{"formula": "one Zn atom on free-standing graphene with a hexavacancy (one ring removed)", "case": "where it lands, in a periodic sheet of 66 atoms", "xc": "r²SCAN+rVV10", "Φ (atom side) [eV]": 4.27}
{"formula": "an adlayer of OH on Si-terminated CoSi2(111)", "case": "1.12 nm² cell", "xc": "rev-vdW-DF2", "remark": "the surface itself rearranges; may be far too high, as forms that rebuild the surface were set aside", "work function Φ at 17.9 nm⁻² [eV]": 3.94, "average Bader charge per adsorbate at a coverage of 17.9 nm⁻² [e]": -0.79}
{"formula": "adlayer of Cp on Si-terminated tetragonal MoSi2(112)", "case": "1.24 nm² cell", "xc": "rev-vdW-DF2", "work function Φ at 3.2 nm⁻² [eV]": 4.54, "average Bader charge per adsorbate at a coverage of 3.2 nm⁻² [e]": -0.60, "work function Φ at 4.0 nm⁻² [eV]": 4.58, "average Bader charge per adsorbate at a coverage of 4.0 nm⁻² [e]": -0.61, "work function Φ at 4.8 nm⁻² [eV]": 4.44, "average Bader charge per adsorbate at a coverage of 4.8 nm⁻² [e]": -0.61}
{"formula": "Mo (molybdenum)", "sg": "Im-3m", "case": "freestanding 1.12 nm thick membrane with (110) surface orientation, made, 5 atomic layers, with 7.1 H atoms/nm² adsorbed in an ordered layer on the top face", "xc": "RPBE on rescaled r²SCAN geometries", "remark": "this method missed its lab check on elements' work functions", "average work function of the top and bottom surfaces [eV]": 4.39}
{"formula": "Cu (copper)", "sg": "Fm-3m", "case": "freestanding 1.14 nm thick membrane with (110) surface orientation, made, 9 atomic layers", "xc": "RPBE on rescaled r²SCAN geometries", "remark": "this method missed its lab check on elements' work functions", "electron work function [eV]": 4.14}
{"formula": "Co (cobalt metal)", "sg": "P6₃/mmc", "case": "freestanding 0.43 nm thick membrane with (10-10) surface orientation, made, 4 atomic layers, both faces Co-terminated and cut 0.71 Å above the next layer", "xc": "r²SCAN on rescaled PBEsol geometries", "remark": "this method missed its lab check on elements' work functions", "electron work function [eV]": 4.70}
{"formula": "RhAl (rhodium aluminide)", "sg": "Pm-3m", "case": "freestanding 1.46-nm-diameter nanowire oriented along the [100] direction, 38 atoms per repeat, as Al19Rh19", "xc": "RPBE on rescaled r²SCAN geometries", "remark": "this method missed its lab check on elements' work functions", "electron work function [eV]": 4.05}
{"formula": "Hf grown pseudomorphically on the clean ZrN(100) surface", "case": "3 monolayers", "xc": "r²SCAN+rVV10", "work function, φ [eV]": 4.17, "shortest distance between the first layer and substrate N atoms [Å]": 2.22, "q_Bader per atom (first layer) [e]": 0.23, "abs(μ_spin) per atom (Hirshfeld, top layer) [μ_B]": 0.56, "top-layer d-band center, εd − EF [eV]": 1.74}
{"formula": "ZrN", "sg": "Fm-3m", "case": "free-standing 0.78 nm diameter [100] nanowire, 18 atoms per repeat, as Zr9N9", "xc": "r²SCAN", "remark": "this method missed its lab check on elements' work functions", "electron work function [eV]": 1.96}
{"formula": "Ir-Al compound IrAl", "sg": "Pm-3m", "case": "freestanding 0.45 nm thick membrane with (100) surface orientation, made, 3 atomic layers, both faces Al-terminated", "xc": "r²SCAN", "remark": "this method missed its lab check on elements' work functions", "electron work function [eV]": 4.41}
{"formula": "RuAl(110) + 12.0 N/nm² (adsorbed on the bare surface)", "case": "1.00 nm² cell", "xc": "r²SCAN+rVV10", "remark": "a rebuilt layer, which a real surface needn't reach; r2SCAN+rVV10's magnetism here may be an artefact; this method missed its lab check on level shifts", "E_vac − EF [eV]": 4.80, "modification-induced work function change, ΔΦ [eV]": -0.03}
{"formula": "NH₃ on Rh(211)", "case": "1.07 nm² cell", "xc": "rev-vdW-DF2", "work function Φ at 0.9 nm⁻² [eV]": 4.29, "average Bader charge per adsorbate at a coverage of 0.9 nm⁻² [e]": 0.18, "work function Φ at 3.7 nm⁻² [eV]": 2.96, "average Bader charge per adsorbate at a coverage of 3.7 nm⁻² [e]": 0.11, "work function Φ at 5.6 nm⁻² [eV]": 2.14, "average Bader charge per adsorbate at a coverage of 5.6 nm⁻² [e]": 0.05}
{"formula": "initially bare Ru(0001), after adsorbing 4.0 S per nm²", "case": "0.76 nm² cell", "xc": "rev-vdW-DF2//r²SCAN+rVV10", "remark": "r2SCAN+rVV10 missed its lab check on level shifts", "E_vac − EF [eV]": 5.24, "modification-induced work function change, ΔΦ [eV]": 0.01}
{"formula": "adlayer of EtCp on Ni-terminated δ-Ni2Si(100) (axes b < a < c)", "case": "1.57 nm² cell", "xc": "rev-vdW-DF2", "work function Φ at 0.6 nm⁻² [eV]": 4.46, "average Bader charge per adsorbate at a coverage of 0.6 nm⁻² [e]": -0.21, "work function Φ at 1.3 nm⁻² [eV]": 4.13, "average Bader charge per adsorbate at a coverage of 1.3 nm⁻² [e]": -0.26, "work function Φ at 1.9 nm⁻² [eV]": 3.83, "average Bader charge per adsorbate at a coverage of 1.9 nm⁻² [e]": -0.30}
{"formula": "adlayer of chlorine atoms on the Ni/Si-terminated NiSi(010) slab (bulk lattice parameters b < a < c)", "case": "1.16 nm² cell", "xc": "rev-vdW-DF2", "work function Φ at 0.9 nm⁻² [eV]": 5.15, "average Bader charge per adsorbate at a coverage of 0.9 nm⁻² [e]": -0.74, "work function Φ at 3.5 nm⁻² [eV]": 5.43, "average Bader charge per adsorbate at a coverage of 3.5 nm⁻² [e]": -0.72, "work function Φ at 5.2 nm⁻² [eV]": 5.50, "average Bader charge per adsorbate at a coverage of 5.2 nm⁻² [e]": -0.71}
{"formula": "H/Pt(111) with 11.2 H atoms nm⁻² adsorbed on the originally clean surface", "case": "0.80 nm² cell", "xc": "rev-vdW-DF2//r²SCAN+rVV10", "remark": "r2SCAN+rVV10 missed its lab check on level shifts; r2SCAN+rVV10's magnetism here may be an artefact", "E_vac − EF [eV]": 5.43, "modification-induced work function change, ΔΦ [eV]": -0.50}